First-principles data

r2SCAN run on amorphous oxide of Ga and Zn in the atomic ratio 1:1, Ga atom (bonded to 4 O; 3.82 Å from the defect) at an O vacancy (charge 0; the missing O was bonded to 1 Ga and 3 Zn; nearest metals Zn at 1.6 Å, Zn at 1.6 Å, Zn at 1.9 Å, Ga at 2.2 Å and Ga at 3.2 Å) (remark: not checked against measurements; a learned potential made the glass; with the core hole its sign may differ) finished: ΔEB(Ga 1s, initial state) with respect to the pristine-film Ga average = -0.19 eV, change in the atom's initial-state Ga 1s binding energy on introducing the defect = 0.01 eV
r2SCAN run on amorphous oxide of In and Ga in the atomic ratio 1:1, Ga atom (bonded to 4 O; 1.79 Å from the defect) at an O vacancy (charge +2; the missing O was bonded to 1 In and 2 Ga; nearest metals Ga at 1.7 Å, Ga at 1.8 Å, In at 2.1 Å, Ga at 2.9 Å and Ga at 3.2 Å) (remark: not checked against measurements; a learned potential made the glass; includes a lasting rearrangement of the glass; without the cell's charged background, about 0.2 eV higher per unit of positive charge; with the core hole its sign may differ) finished: ΔEB(Ga 1s, initial state) with respect to the pristine-film Ga average = 0.14 eV, change in the atom's initial-state Ga 1s binding energy on introducing the defect = 0.15 eV
r2SCAN run on amorphous Ga-Zn oxide (Ga:Zn = 5:1), Ga atom (bonded to 5 O; 2.80 Å from the defect) at an O vacancy holding two H (charge +2; as one H on metal and a hydroxyl; the missing O was bonded to 2 Ga and 1 Zn; nearest metals Ga at 1.8 Å, Ga at 2.1 Å, Zn at 2.5 Å, Ga at 2.9 Å and Ga at 3.1 Å) (remark: not checked against measurements; a learned potential made the glass; without the cell's charged background, about 0.2 eV higher per unit of positive charge; with the core hole its sign may differ) finished: ΔEB(Ga 1s, initial state) with respect to the pristine-film Ga average = 0.27 eV, change in the atom's initial-state Ga 1s binding energy on introducing the defect = 0.14 eV
r2SCAN run on a-In–Ga–Zn–O with cation ratio In:Ga:Zn = 1:3:2, Ga atom (bonded to 4 O; 3.39 Å from the defect) at an O vacancy with one H 3.8 Å away (charge -1; as H on metal; the missing O was bonded to 3 Ga; the metals nearest to the vacant site are Ga at 1.4 Å, In at 2.1 Å, Zn at 2.4 Å, Ga at 3.3 Å and Ga at 3.4 Å) (remark: not checked against measurements; a learned potential made the glass; metals trap two of the electrons, and in HSE06 such forms are almost never as stable as charge +1; without the cell's charged background, about 0.2 eV higher per unit of positive charge; with the core hole its sign may differ) finished: ΔEB(Ga 1s, initial state) with respect to the pristine-film Ga average = -0.21 eV, change in the atom's initial-state Ga 1s binding energy on introducing the defect = -0.42 eV
r2SCAN run on a-In–Ga–Zn–O with cation ratio In:Ga:Zn = 1:3:6, Ga atom (bonded to 4 O; 3.12 Å from the defect) at interstitial H (charge -1; as H on metal; nearest metals Zn at 1.6 Å, In at 2.2 Å, Zn at 2.6 Å, Ga at 2.7 Å and Ga at 3.1 Å) (remark: not checked against measurements; a learned potential made the glass; usually not the lowest form at this charge; includes a lasting rearrangement of the glass; without the cell's charged background, about 0.2 eV higher per unit of positive charge; with the core hole its sign may differ) finished: ΔEB(Ga 1s, initial state) with respect to the pristine-film Ga average = 0.29 eV, change in the atom's initial-state Ga 1s binding energy on introducing the defect = 0.01 eV
r2SCAN run on amorphous In-Ga oxide (In:Ga = 1:5), Ga atom (bonded to 4 O; to 5 O without the defect; 2.37 Å from the defect) at an O vacancy (charge 0; the missing O was bonded to 3 Ga; nearest metals Ga at 1.9 Å, Ga at 2.2 Å, Ga at 2.4 Å, Ga at 2.6 Å and Ga at 3.9 Å) (remark: not checked against measurements; a learned potential made the glass; with the core hole its sign may differ) finished: ΔEB(Ga 1s, initial state) with respect to the pristine-film Ga average = -0.05 eV, change in the atom's initial-state Ga 1s binding energy on introducing the defect = 0.37 eV
r2SCAN run on a-In–Ga–Zn–O with cation ratio In:Ga:Zn = 1:4:1, Ga atom (bonded to 4 O; 3.41 Å from the defect) at an O vacancy holding one H (charge -1; as H on metal; the missing O was bonded to 1 In, 1 Ga and 1 Zn; nearest metals Zn at 2.2 Å, Ga at 2.2 Å, In at 2.5 Å, Ga at 2.8 Å and Zn at 3.1 Å) (remark: not checked against measurements; a learned potential made the glass; it may ionize in a larger cell; metals trap two of the electrons, and in HSE06 such forms are almost never as stable as charge +1; without the cell's charged background, about 0.2 eV higher per unit of positive charge; with the core hole its sign may differ) finished: ΔEB(Ga 1s, initial state) with respect to the pristine-film Ga average = 0.47 eV, change in the atom's initial-state Ga 1s binding energy on introducing the defect = 0.08 eV
r2SCAN run on amorphous In-Ga-Zn oxide (In:Ga:Zn = 2:3:1), Ga atom (bonded to 4 O; 3.10 Å from the defect) at interstitial H (charge -1; as H on metal; nearest metals Ga at 1.6 Å, In at 2.0 Å, Zn at 3.0 Å, Ga at 3.1 Å and In at 3.5 Å) (remark: not checked against measurements; a learned potential made the glass; usually not the lowest form at this charge; includes a lasting rearrangement of the glass; without the cell's charged background, about 0.2 eV higher per unit of positive charge; with the core hole its sign may differ) finished: ΔEB(Ga 1s, initial state) with respect to the pristine-film Ga average = 0.07 eV, change in the atom's initial-state Ga 1s binding energy on introducing the defect = 0.05 eV
r2SCAN run on amorphous oxide of In and Ga in the atomic ratio 1:2, Ga atom (bonded to 5 O; 3.91 Å from the defect) at an O vacancy (charge +2; the missing O was bonded to 3 In and 1 Ga; nearest metals In at 2.3 Å, In at 2.3 Å, Ga at 2.5 Å, In at 2.9 Å and Ga at 3.6 Å) (remark: not checked against measurements; a learned potential made the glass; includes a lasting rearrangement of the glass; without the cell's charged background, about 0.2 eV higher per unit of positive charge; with the core hole its sign may differ) finished: ΔEB(Ga 1s, initial state) with respect to the pristine-film Ga average = 0.20 eV, change in the atom's initial-state Ga 1s binding energy on introducing the defect = 0.04 eV
r2SCAN run on amorphous Ga2O3 (a-Ga2O3), Ga atom (bonded to 4 O; 3.10 Å from the defect) at an O vacancy holding one H (charge +1; as H on metal; the missing O was bonded to 3 Ga; nearest metals Ga at 1.8 Å, Ga at 2.2 Å, Ga at 2.3 Å, Ga at 3.1 Å and Ga at 3.6 Å) (remark: not checked against measurements; a learned potential made the glass; without the cell's charged background, about 0.2 eV higher per unit of positive charge; with the core hole its sign may differ) finished: ΔEB(Ga 1s, initial state) with respect to the pristine-film Ga average = 0.03 eV, change in the atom's initial-state Ga 1s binding energy on introducing the defect = 0.01 eV
r2SCAN run on amorphous In-Ga-Zn oxide (In:Ga:Zn = 1:2:1), Ga atom (bonded to 4 O; 3.87 Å from the defect) at an O vacancy holding one H (charge +1; as H on metal; the missing O was bonded to 1 In, 1 Ga and 1 Zn; nearest metals Ga at 1.8 Å, Zn at 2.3 Å, In at 2.6 Å, Ga at 3.2 Å and Zn at 3.3 Å) (remark: not checked against measurements; a learned potential made the glass; without the cell's charged background, about 0.2 eV higher per unit of positive charge; with the core hole its sign may differ) finished: ΔEB(Ga 1s, initial state) with respect to the pristine-film Ga average = -0.14 eV, change in the atom's initial-state Ga 1s binding energy on introducing the defect = 0.03 eV
r2SCAN run on amorphous In-Ga oxide (In:Ga = 3:1), Ga atom (neighbours O at 1.85, 1.87, 1.90, 2.00 and 2.03 Å; nearest metal Ga at 2.92 Å; 2.24 Å from the defect) at an O vacancy (charge +2; the missing O was bonded to 3 In and 1 Ga; nearest metals In at 2.2 Å, Ga at 2.2 Å, In at 2.3 Å, In at 2.5 Å and In at 3.3 Å) (remark: not checked against measurements; a learned potential made the glass; the structure isn't a minimum in HSE06; without the cell's charged background, about 0.2 eV higher per unit of positive charge; with the core hole its sign may differ) finished: ΔEB(Ga 1s, initial state) with respect to the pristine-film Ga average = 0.17 eV, change in the atom's initial-state Ga 1s binding energy on introducing the defect = 0.68 eV